Computed values

formula	case	method	remark	result
bare (0001) face of ruthenium	reaction TaCl5 → TaCl4* + Cl* at a full inhibitor layer of (dimethylamino)trimethylsilane (bound by SiMe3(NMe2) → SiC5H14N* + ½ H2; 1.9 per nm²), less one molecule per cell,, 1.57 nm² cell, gas at 10 Pa	transition-state theory on rev-vdW-DF2//r²SCAN+rVV10	not checked against measurements; an unconfirmed saddle; with estimated vibrations	Arrhenius activation energy of the surface reaction starting from the adsorbed state at 400 °C 0.28 eV; decadic logarithm of the rate coefficient in s⁻¹ for reaction out of the adsorbed state at 400 °C 11.1; log10 of the backward rate constant (s⁻¹) at 400 °C 11.2; log10 of the site-normalized forward reaction rate in s⁻¹ at 400 °C, treating the reaction as irreversible 4.0
amorphous Si3N4 with 4.3 NH2 and 4.3 NH per nm²	tricarbonyl(trimethylenemethane)ruthenium adsorbed on a full inhibitor layer of pinacolborane (bound by HBpin + H* → BC6H12O2* + H2; 1.7 per nm²), 1.16 nm² cell, gas at 10 Pa	transition-state theory on optB88-vdW//r²SCAN+rVV10	not checked against measurements; one patch of a glass that a learned potential made; the slab has a lower form; with estimated vibrations	log10 of the equilibrium fractional coverage of the molecular (non-dissociated) precursor state at 250 °C, ignoring its reactions -7.2
a-HfO2 with a surface OH coverage of 6.7 per nm²	reaction O-[C8H11O2Si]* + HfCp(NMe2)3 → O-Hf(C5H5)(NMe2)2* + [C8H11O2Si]NMe2* (HfCp(NMe2)3 = (cyclopentadienyl)tris(dimethylamido)hafnium) at a full inhibitor layer of trimethoxy(phenyl)silane (bound by SiPh(OMe)3 + H* → SiC8H11O2* + CH4O; 2.5 per nm²), less one molecule per cell,, 1.19 nm² cell, gas at 10 Pa	transition-state theory on r²SCAN+rVV10	not checked against measurements; a spectator ligand has slipped on or left its metal; an unconfirmed saddle; one patch of a glass that a learned potential made; other bonds change too; the product can fall back, so it assumes a further step that takes 1 s; the reference layer relaxed to a lower form; with estimated vibrations	base-10 logarithm of the per-site net rate in s⁻¹ at 150 °C, assuming no competing reactions -26.2; base-10 logarithm of the per-site net rate in s⁻¹ at 250 °C, assuming no competing reactions -24.6; base-10 logarithm of the per-site net rate in s⁻¹ at 350 °C, assuming no competing reactions -23.5
O-terminated TiN(111) (a complete O layer on the sites of the next N layer, H on a third of the O) carrying the product of O-H* + MoO2Br2 → O-MoO2Br* + HBr	reaction MoO2Br* + H2 → MoHO2* + HBr, 0.93 nm² cell	r²SCAN+rVV10	a structure isn't fully relaxed	dTS(H–Br) of the bond formed in the reaction 1.48 Å; dTS(Mo–H) of the bond formed in the reaction 1.76 Å; interatomic H–H distance at the TS for a bond that breaks 1.46 Å; lower bound on ν_imag of the transition state 611 cm⁻¹
bare (110) face of tungsten	MoCl5 adsorbed on a full inhibitor layer of 1-octanethiol (bound by OctSH → C8H17S* + ½ H2; 6.1 per nm²), less one molecule per cell,, 1.48 nm² cell	transition-state theory on r²SCAN+rVV10	not checked against measurements; it binds more strongly between the inhibitors; the adsorbed precursor is ionized, so this holds only at about one per cell; with estimated vibrations	Arrhenius activation energy of molecular desorption at 400 °C 1.12 eV; log10 of the frequency factor for molecular desorption in s⁻¹ at 400 °C 16.8; base-10 logarithm of the rate constant for desorption of the intact molecule in s⁻¹ at 250 °C 6.0; base-10 logarithm of the rate constant for desorption of the intact molecule in s⁻¹ at 400 °C 8.5; base-10 logarithm of the rate constant for desorption of the intact molecule in s⁻¹ at 550 °C 10.0
bare (110) face of molybdenum	reaction Hf(MeCp)2Me2 → HfC12H13* + H* + CH3* + CH3* (in which further bonds part too; Hf(MeCp)2Me2 = dimethylbis(methylcyclopentadienyl)hafnium), 1.12 nm² cell, gas at 10 Pa	transition-state theory on rev-vdW-DF2//r²SCAN+rVV10	this method missed its lab check on sticking probabilities; a higher saddle may lie on the way; crowded by its periodic images; other bonds change too	log10 of the backward rate constant (s⁻¹) at 250 °C -1.8; log10 of the reaction probability at 250 °C 0.0
methylated amorphous SiO2 with 2.8 Si-CH3/nm² and 1.4 OH/nm² (model of SiOCH)	reaction O-H* + Ru(acac)3 → O-Ru(acac)2* + Hacac (Ru(acac)3 = tris(acetylacetonato)ruthenium) at a full inhibitor layer of (dimethylamino)trimethylsilane (bound by SiMe3(NMe2) + H* → SiC3H9* + C2H7N; 0.7 per nm²), 1.45 nm² cell, gas at 10 Pa	transition-state theory on optB88-vdW//r²SCAN+rVV10	not checked against measurements; one patch of a glass that a learned potential made; the separated products may be too high; the slab may have a lower form; with estimated vibrations	log10 of the rate coefficient for desorption of the gaseous product in s⁻¹ at 250 °C 10.6
Si(100)-(2×1) with one Si–NH2 and one Si–H per dimer and all Si–NH2 sites along the same edge of the row	reaction N-H* + RuCp2 → N-Ru(C5H5)* + CpH (RuCp2 = bis(cyclopentadienyl)ruthenium), 1.18 nm² cell	r²SCAN+rVV10	not checked against measurements	reaction energy to the adsorbed products, relative to the separated reactants 1.05 eV; ΔE, separated reactants → separated products 2.58 eV; reaction energy from the separated reactants to the separated products, with the surface annealed 1.61 eV; energy required to desorb the gaseous product 1.53 eV
OH/H-terminated Si0.5Ge0.5(100) (Si-OH and Ge-H on every dimer, alternating from side to side along the row)	HfCl4 adsorbed on a full inhibitor layer of (dimethylamino)trimethylsilane (bound by SiMe3(NMe2) + H* → SiC3H9* + C2H7N; 3.3 per nm²), 1.22 nm² cell, gas at 10 Pa	transition-state theory on r²SCAN+rVV10	not checked against measurements; one random arrangement of the alloy; with estimated vibrations	log10 of the equilibrium fractional coverage of the molecular (non-dissociated) precursor state at 250 °C, ignoring its reactions -10.0
amorphous WO3 slab with a surface OH density of 4.1 per nm², modeling the native oxide on tungsten	reaction Ru(PhEt)(Et-chd) → C16H21Ru* + H* (by C-H scission; Ru(PhEt)(Et-chd) = (1-ethyl-1,4-cyclohexadiene)(ethylbenzene)ruthenium), 1.46 nm² cell, gas at 10 Pa	transition-state theory on rev-vdW-DF2//r²SCAN+rVV10	this method missed its lab check on sticking probabilities; a lower path may exist; an electron probably moves on adsorption; crowded by its periodic images; one patch of a glass that a learned potential made; the adsorbed molecule is an ion; the path runs on past a lower product; the path was followed in a higher electronic state; the product can fall back, so it assumes a further step that takes 1 s; with estimated vibrations	base-10 logarithm of the per-site net rate in s⁻¹ at 150 °C, assuming no competing reactions -17.6; base-10 logarithm of the per-site net rate in s⁻¹ at 250 °C, assuming no competing reactions -17.1; base-10 logarithm of the per-site net rate in s⁻¹ at 350 °C, assuming no competing reactions -16.7; base-10 logarithm of the per-site net rate in s⁻¹ at 450 °C, assuming no competing reactions -16.4
amorphous TiO2 with 4.1 OH per nm², functionalized through O-H* + Mo(cht)(CO)3 → O-Mo(CO)3(cht·H)*, cht = cycloheptatriene	H2 adsorbed, 1.46 nm² cell, gas at 10 Pa	transition-state theory on r²SCAN+rVV10	not checked against measurements; one patch of a glass that a learned potential made	log10 of the equilibrium fractional coverage of the molecular (non-dissociated) precursor state at 250 °C, ignoring its reactions -8.6
bare Cu(111)	HfCl4 adsorbed on a full inhibitor layer of phenol (bound by phenol → C6H5O* + ½ H2; 4.7 per nm²), less one molecule per cell,, 1.48 nm² cell	transition-state theory on r²SCAN+rVV10	not checked against measurements; the inhibitors move aside, over an unknown barrier; with estimated vibrations	Arrhenius activation energy of molecular desorption at 250 °C 0.90 eV; log10 of the frequency factor for molecular desorption in s⁻¹ at 250 °C 16.8; base-10 logarithm of the rate constant for desorption of the intact molecule in s⁻¹ at 150 °C 6.1; base-10 logarithm of the rate constant for desorption of the intact molecule in s⁻¹ at 250 °C 8.2; base-10 logarithm of the rate constant for desorption of the intact molecule in s⁻¹ at 350 °C 9.5